Computed values

With ωB97X-D3(BJ), we obtain for gaseous SiMe3I (name: iodotrimethylsilane) a Hirshfeld atomic charge of Si of 0.35 e, a Hirshfeld fragment charge per coordinated methyl group of -0.07 e and a Hirshfeld atomic charge of I of -0.14 e. With B2GP-PLYP-D3(BJ)//ωB97X-D3(BJ), we obtain for gaseous Nb(NH2)3⁻ (quartet, anion of: triamidoniobium) (remark: a ground state's spin is unsure) an electronic energy of the doublet relative to the quartet of 0.07 eV. Calculations on a C atom (in C9H17HfN2O3; bonded to H, 2 C and Hf; C-C 1.38 to 1.42 Å, C-Hf 2.52 Å) of the adsorbed product of the step O-Hf(C5H5)(NMe2)2* + O3 → O-Hf(NMe2)2(C5H5O3)* (earlier: HfCp(NMe2)3 binds at O-H and loses NMe2 as HNMe2) on hydroxylated monoclinic HfO2(-111), with 2.3 terminal OH and 2.3 bridging OH per nm² (coverage 0.76 per nm²) with PBEsol ΔSCF on r2SCAN+rVV10 geometries (remark: not checked against measurements; the product may have lower forms) yield a carbon 1s core-electron binding energy shift (ΔCEBE) relative to C bonded to H, 2 C and Hf in tris(dimethylamino)cyclopentadienyl hafnium vapor of 0.03 eV. Calculations on the aqueous conversion of [RuF6(H2O)] (pentagonal bipyramidal, triplet) to [RuF6] (octahedral, triplet) (balanced by liquid water) with r2SCAN-D4/SMD//B3LYP-D4 with no outer waters (remark: not checked against measurements) yield a standard Gibbs energy change at 25 °C of 1.6 kJ mol⁻¹. With r2SCAN meta-GGA, we obtain for interstitial Ni in diamond cubic Si (Fd-3m) (neutral) (remark: rough, as an atom is too loosely held to be harmonic) a Ni–Si bond-stretching stiffness for each of the 3 Si atoms closest to Ni of 4.4 eV/Å² and a bond-stretching force constant k between Ni and its 4th through 6th closest Si atoms of 3.3 eV/Å². Calculations on surface V_Ni on NiAl(211) (CsCl prototype, Al/Ni termination) (ideal cut) with r2SCAN + transition-state theory with r2SCAN vibrations (remark: this method missed its lab check on pure metals' adatoms) yield a log10 of the defect diffusion coefficient along [01$\bar{1}$] in cm²/s at 300 °C of -16.7, a log10 surface mass diffusivity δD [cm³/s], stoichiometric crystal, [01$\bar{1}$] direction, 100 °C of -35.5, a log10 surface mass diffusivity δD [cm³/s], stoichiometric crystal, [01$\bar{1}$] direction, 300 °C of -26.5 and a log10 surface mass diffusivity δD [cm³/s], stoichiometric crystal, [01$\bar{1}$] direction, 400 °C of -24.0. With B2GP-PLYP-D3(BJ)//ωB97X-D3(BJ), we obtain for the gas-phase DEA reaction SiHClBrI + e⁻ → SiHClBr⁻ + I (remark: not checked against measurements) a 0 K thermochemical threshold energy of 0.72 eV. Calculations on gaseous SnCl(NH2)2⁻ (singlet, anion of: diamidochlorotin) with ωB97X-D3(BJ) yield a zero-point energy of 1.367 eV, a lowest harmonic vibrational wavenumber of 80 cm⁻¹ and a highest harmonic frequency of 3592 cm⁻¹. Calculations on BHOH* → BOH* + H* on Mo(321) with rev-vdW-DF2 (remark: not checked against measurements) yield a reaction energy relative to isolated adsorbed species, without coadsorbate interactions of -0.31 eV. Calculations on the gas-phase ion-pair formation e⁻ + TiCp(NH2) → TiCp⁺ + NH2⁻ + e⁻ with B2GP-PLYP-D3(BJ)//ωB97X-D3(BJ) (remark: not checked against measurements) yield a 0 K thermochemical threshold energy of 9.12 eV. Calculations on the reaction SiH2OCH3* → CH3O* + SiH2* on Si-terminated ZrSi2(021) (axes c < a < b) with rev-vdW-DF2 (remark: this method missed its lab check) yield an activation barrier relative to the adsorbed reactant of 0.69 eV. With ωB97M-V//r2SCAN+rVV10, we obtain for SiHMe3 adsorbed on bare monoclinic ZrO2(-111) (coverage 0.75 per nm², reacted: split into SiC3H9 (on O) and H (on Zr), 1 Si-H bond opened) (remark: not checked against measurements; other products may be lower) an adsorption energy of the reacted state relative to the gas-phase molecule (negative if exothermic) of -1.60 eV. Calculations on H loss from cyclo[CCCH$_{2}$CH$_{2}$CCCH$_{2}$CH]* to the surface, giving cyclo[CCCH$_{2}$CHCCCHCH$_{2}$]* + H*, on Rh(211) with harmonic transition-state theory on optB88-vdW//rev-vdW-DF2 (remark: the same calculation in rev-vdW-DF2 missed its lab check on barriers) yield a log10 of the forward rate coefficient in s⁻¹ at 200 °C of 6.1, a log10 of the forward rate coefficient in s⁻¹ at 300 °C of 7.3, a log10 of the forward rate coefficient in s⁻¹ at 400 °C of 8.2 and a log10 of the reverse rate coefficient in s⁻¹ per surface site at 300 °C, for unit coverages of the reacting species of 6.0. With r2SCAN+rVV10//rev-vdW-DF2, we obtain for the reaction MoF6* + H* → MoF5* + HF* on Mo/N-terminated β-Mo2N(001) (remark: the same calculation in rev-vdW-DF2 missed its lab check; may include the slab's own magnetism; the saddle has no imaginary mode on a rigid slab; a lower path, on which other bonds change too, may exist) an activation barrier from reactants adsorbed at infinite separation of 1.42 eV. Calculations on the gas-phase dissociation GaH2F → GaH2 + F with ωB97M-V//ωB97X-D3(BJ) (remark: not checked against measurements) yield a bond dissociation energy at 0 K of 5.65 eV. With binary-encounter-Bethe (BEB) theory on Hartree-Fock orbitals with an ωB97M-V threshold, we obtain for gaseous GaMe(OSiH3) (name: methyl(siloxo)gallium) (remark: not checked against measurements) a total ionisation cross section σ$_{ion}$ for 50 eV electrons of 10.6 Å², a total ionisation cross section σ$_{ion}$ for 70 eV electrons of 11.2 Å², a total ionisation cross section σ$_{ion}$ for 100 eV electrons of 10.9 Å², a total ionisation cross section σ$_{ion}$ for 200 eV electrons of 8.80 Å², a total ionisation cross section σ$_{ion}$ for 500 eV electrons of 5.34 Å² and a total ionisation cross section σ$_{ion}$ for 1000 eV electrons of 3.32 Å². Calculations on a C–B defect pair (C$_{i}$–B$_{Si}$) in 4H-SiC (4H polytype, charge -1, Cs symmetry, atom: the defect's B, with 3 C as neighbours) with r2SCAN meta-GGA yield a largest wavenumber from the one-atom partial Hessian (rest of the lattice frozen) of 1012 cm⁻¹, a single-atom vibrational frequency along the axis of intermediate stiffness with all other atoms frozen of 832 cm⁻¹ and a ν̃_E (softest axis, all other atoms fixed) of 576 cm⁻¹. With r2SCAN+rVV10, we obtain for atomic hydrogen adsorbate on unpassivated TaC(100) (coverage 0.78 per nm²) a shortest H-Ta bond length between adsorbate and surface of 1.81 angstrom. Calculations on gaseous Mg(allyl) (name: (allyl)magnesium) with ωB97X-D3(BJ) yield a Hirshfeld atomic charge of Mg of 0.32 e, a q$_{Hirshfeld}$(allyl) of -0.32 e, an unpaired spin population on magnesium from Hirshfeld analysis of 0.89 and a Hirshfeld spin population on the allyl ligand of 0.11. With HISS, we obtain for H_i near the interface of nitrided SiO$_{2}$ with polar-face 4H-SiC (1.5 Å into the amorphous SiO2 from interface 1, the Si face, (0001), of 4H-SiC against nitrided SiO2, bonded to 1 C at charge +2, bonded to 1 C at charge -1) (remark: one site in one model; includes a wider rearrangement of the stack; the same calculation in HSE06 missed its lab check) a Fermi level above the 4H-SiC VBM at which charge states 0 and -1 have equal formation energy of 3.27 eV. With r2SCAN+rVV10, we obtain for Co(CO)$_{3}$(NO) adsorbed on clean cubic TaN(100) (distorted) (coverage 0.65 per nm², intact) (remark: a lower magnetic state wasn't used; distant slab atoms move, so it may depend on the cell's size; the thin slab distorts; the surface is metastable, as it has a lower form) an E$_{def}$(surface) of 4.14 eV, an adsorbate deformation energy of 5.39 eV, an adsorbate-slab interaction energy, excluding deformation energies of -13.88 eV and a dispersion component of the adsorption energy from the nonlocal correlation functional of -0.66 eV. Calculations on a Ga atom (bonded to 5 O at 1.82 to 2.26 Å) in a-In–Ga–Zn–O with cation ratio In:Ga:Zn = 1:3:2 (defect-free, quenched sample 3) with HSE06 on r2SCAN geometries (remark: such values missed their lab check; a learned potential made the glass) yield a ⁷¹Ga C_Q of 29.9 MHz. Calculations on the etch step *RuO2 + *F → RuO2F(g) (the Ru is an adatom, and takes F from the terrace) on Ru(0001) with a terrace F coverage of 1.0 nm⁻² (1.01 nm² cell) with rev-vdW-DF2//r2SCAN+rVV10 (remark: not checked against measurements; a higher saddle may lie on the way; a structure isn't fully relaxed; its electronic state is in doubt) yield an energy barrier of 0.44 eV and an E$_{TS}$ − E$_{products}$(ads) of 0.72 eV. With DFT (PBEsol), we obtain for wurtzite AlN with Mg on 12.5% of the cation sites and Zr on 12.5% of the cation sites (stress-free, one quasi-random Al36Mg6Zr6N48 cell, uniform polarization reversal through the layered hexagonal structure) (remark: the same calculation in r2SCAN+rVV10 missed its lab check; real films switch at far lower fields) an intrinsic coercive field from max. dE/dP along the path, forward switching of 13.9 MV/cm and a backward-switching intrinsic E$_{c}$, from the steepest gradient of the energy–polarization path of 14.1 MV/cm.